{"compound": "Mg2Pd3O8", "space_group": "P6_3mc", "system": "applied [1-100]–[0001] shear of +1.12%", "method": "PBE0@PBE", "computed Eg [eV]": 3.21}